vdW-DF-cx run on Ba2MgGe2O7 (space group P-421m), Sn substituting for Ge, 1 in 4 finished: computed widest gap in the density of states around E_F = 3.299 eV, computed energy gap between occupied and unoccupied states = 3.299 eV
r2SCAN run on (110)-oriented CsCl-type VRu surface, 8.4 Å film finished: electronic DOS in a window of about ±0.2 eV centered on the Fermi energy = 0.955 states/eV per atom
PET-OMAD-S+D3(BJ) (machine-learned potential) run on orthorhombic AuGaTe₂ (space group Ibam, #72), atomically thin sheet, 2 layers finished: cleavage energy = 0.84 J/m2
MACE-MPA-0 (machine-learned potential) run on triclinic SnGe₂SiC₂ (space group P1, #1) (remark: doubtful: it relaxed to a cell whose proportions differ from the given one's by over 8%) finished: B_0 = 75 GPa
r2SCAN run on (001)-oriented tetragonal VMo₂ surface (space group I4/mmm, #139), 9.2 Å film finished: mean NN distance = 2.599 Å, height difference between the highest and lowest nuclei in the film = 7.370 Å, closest atom–atom distance = 2.565 Å
r2SCAN+rVV10 run on monoclinic FeAsO₄, Co-for-Fe substitution (Co_{Fe}), 1 in 8 (remark: not the ground state) finished: computed widest gap in the density of states around E_F = 0.996 eV, computed energy gap between occupied and unoccupied states = 0.996 eV
HSE06 run on trigonal Ag₂Cu₂Al (space group P3m1, #156), neutral Al antisite on the Cu site (Al_{Cu}) (site 2 of 4), 40-atom cell finished: electronic DOS in a window of about ±0.4 eV centered on the Fermi energy = 0.216 states/eV per atom
r2SCAN+rVV10 run on monoclinic ScBi₃O₆ (space group P2₁/c, #14) finished: hole effective mass (harmonic mean over directions) = 0.959 mₑ
PBEsol run on rhombohedral In₅NP₄ (space group R3m, #160) finished: ΔH_f = -0.06 eV per atom
HSE06 run on tetragonal Sc₄CNO₂ (space group I4/mmm, #139) finished: computed E_g = 0.00 eV
PBEsol run on monoclinic Cu₂HgSiSTe₃ (space group Cm, #8), Bi-for-Hg substitution (Bi_{Hg}), 1 in 4 (remark: doubtful) finished: substitution energy E_sub = 0.81 eV
HSE06 run on SnSi5N8 (space group Pm), neutral N vacancy (site 4 of 8), 28-atom cell, from the pure elements finished: formation energy E_f = 1.80 eV
HSE06 run on monoclinic Sr₆ZnIn (space group C2/m, #12), neutral Sr antisite on the In site (Sr_{In}), 32-atom cell (remark: doubtful: the average over energy may be far from the value at the Fermi level itself, and can even change the other way) finished: electronic DOS in a window of about ±0.4 eV centered on the Fermi energy = 0.817 states/eV per atom
r2SCAN+SOC run on (11-20)-oriented hexagonal ScPdGa surface (space group P-6m2, #187), 13.1 Å film finished: electronic DOS in a window of about ±0.2 eV centered on the Fermi energy = 0.606 states/eV per atom
MACE-MPA-0 (machine-learned potential) run on tetragonal Nb₅Mo₄Cu (space group P4/mmm, #123) finished: atomic volume = 16.6 Å3/atom
HSE06 run on orthorhombic Zr₃WN₆ (space group Cmc2₁, #36) finished: computed widest gap in the density of states around E_F = 2.500 eV, computed energy gap between occupied and unoccupied states = 2.500 eV